DFT results

crystal  space group  case  functional  remark  result
P3Te2O12  R-3  -  DFT (r2SCAN)  -  nearest-neighbour P–O distance 1.50 Å; nearest-neighbour Te–O distance 2.00 Å
orthorhombic CuGa₅IrLa  Imm2, no. 44  193Ir Mössbauer resonance  DFT (r2SCAN)  -  nuclear quadrupole splitting of Ir -0.61 mm/s; EFG Vzz (Ir) -3.93 ×10²¹ V/m²; η of the EFG at Ir 0.05
TiN(001)–B-terminated Ta₂B(001) interface  -  -  r2SCAN+rVV10  -  contact angle (CA) 37 °
KIrPtGe2  I-4m2  -  DFT (r2SCAN)  -  EFG Vzz (Ir) 12.8 ×10²¹ V/m²; η of the EFG at Ir 0.00
hexagonal Al₄C₄Si  P6₃mc, no. 186  p-type conduction  r2SCAN + spin-orbit coupling  -  maximum power factor divided by relaxation time at 300 K 14 ×10¹⁰ W/(m K² s); maximum power factor divided by relaxation time at 600 K 28 ×10¹⁰ W/(m K² s); maximum power factor divided by relaxation time at 900 K 41 ×10¹⁰ W/(m K² s)
cubic Cs₂PtCl₆(100) on a trigonal GeO₂(101̄1) substrate  -  -  r2SCAN+rVV10  -  work of separation (WoS) 0.13 J m-2; shortest nearest-neighbour distance across the interface 3.03 Å; interfacial dipole shift -0.07 eV
rhombohedral F₆FeIn  R3̄, no. 148  -  r2SCAN + spin-orbit coupling  -  orbital contribution to the Fe magnetic moment with spins oriented along [−0.01 1 0] 0.011 Bohr magnetons; orbital contribution to the Fe magnetic moment with spins oriented along [1 0.52 0.29] 0.010 Bohr magnetons
orthorhombic ordered GeTe₀.₈S₀.₂  Imm2, no. 44  -  r2SCAN + spin-orbit coupling  The undoped crystal's own electrons and holes change the coefficient by 10 μV/K or more up to 10¹⁹ per cm³ at 600 K and up to 10¹⁹ at 900 K, and the second set's often at heavier doping and lower temperature too. Those values hang on the gap, and on giving electrons and holes the same relaxation time. r2SCAN usually makes a gap too narrow  thermopower S (undoped, b direction, 300 K) -207 uV/K; thermopower S (undoped, b direction, 600 K) -12 uV/K; thermopower S (undoped, b direction, 900 K) 68 uV/K
monoclinic CuHgKS₂  P2/c, no. 13  -  r2SCAN+rVV10  -  EFG Vzz (Hg) 14.3 ×10²¹ V/m²; η of the EFG at Hg 0.93; unsigned quadrupole coupling constant (QCC) of Hg 134 MHz; position of the highest-frequency peak in the mercury NQR spectrum 76.1 MHz
triclinic AsAuTe  P1̄, no. 2  197Au Mössbauer resonance  r2SCAN+rVV10  -  nuclear quadrupole splitting of Au 3.34 mm/s; EFG Vzz (Au) 29.2 ×10²¹ V/m²; η of the EFG at Au 0.69
orthorhombic IrO₆RbU  Imma, no. 74  -  DFT (r2SCAN)  -  bandgap calculated with spin–orbit coupling (SOC) 0.08 eV
AuGeTe3  C2/m  197Au Mössbauer spectrum  r2SCAN+rVV10  -  nuclear quadrupole splitting of Au 2.17 mm/s; EFG Vzz (Au) 19.7 ×10²¹ V/m²; η of the EFG at Au 0.49
Cd3Zn2TeSe4  Imm2  -  HSE06 + spin-orbit coupling  -  intrinsic S at T = 600 K (DOS scattering model) -1005 uV/K
tetragonal CoCr₂Pt₉  P4/mmm, no. 123  -  DFT (r2SCAN)  -  EFG Vzz (Co) -1.27 ×10²¹ V/m²; unsigned quadrupole coupling constant (QCC) of Co 12.9 MHz; position of the highest-frequency peak in the cobalt NQR spectrum 2.77 MHz
orthorhombic NbPtRhV  Pmmm, no. 47  -  DFT (r2SCAN)  -  η of the EFG at V 0.26
monoclinic ordered CuAlTe₁.₅Se₀.₅  C2, no. 5  neutral vacant Al site (Va_Al), Al-rich  r2SCAN+rVV10  -  unrelaxed defect formation energy 3.03 eV
Al₀.₈₁₂₅Ga₀.₁₈₇₅N/In₀.₁₈₇₅Ga₀.₈₁₂₅N interface grown on GaN(0001)  -  -  HSE06 + spin-orbit coupling  this method failed a lab check: barrier for holes  ΔEv (first layer relative to the second layer) -0.605 eV
NaOs2F11  I4/mcm  -  DFT (r2SCAN)  -  EFG Vzz (Os) 27.0 ×10²¹ V/m²; η of the EFG at Os 0.01
rhombohedral Ca₂Ir₃O₈  R3̄m, no. 166  193Ir Mössbauer resonance  DFT (r2SCAN)  -  nuclear quadrupole splitting of Ir 2.15 mm/s; EFG Vzz (Ir) 13.9 ×10²¹ V/m²; η of the EFG at Ir 0.15
amorphous Te₅₄S₃₉Ge₇  -  -  r2SCAN with HSE06's shift  -  theoretical Tauc band gap 0.907 eV; n(1550 nm) 3.388
cubic CoFeVZn  F4̄3m, no. 216  -  DFT (r2SCAN)  -  mean combined spin moment of each Fe atom and the polarization it induces 2.14 Bohr magnetons; mean combined spin moment of each Co atom and the polarization it induces 0.95 Bohr magnetons
monoclinic K₂S₆Sn₂U  C2/m, no. 12  -  r2SCAN+rVV10 shifted to the HSE06 gap  -  optical absorption coefficient for vertical transitions at a wavelength of 589 nm 15 per μm
monoclinic AuRuTe₄  P2/m, no. 10  197Au Mössbauer resonance  r2SCAN+rVV10  -  nuclear quadrupole splitting of Au 3.06 mm/s; EFG Vzz (Au) 27.7 ×10²¹ V/m²; η of the EFG at Au 0.49
amorphous ZnSnO3  -  Ge on Zn's site  hybrid DFT (HSE06)  this method failed its lab check; a learned potential made the glass; often metastable  standard deviation of the (+2/0) charge transition level above the VBM across sites 0.18 eV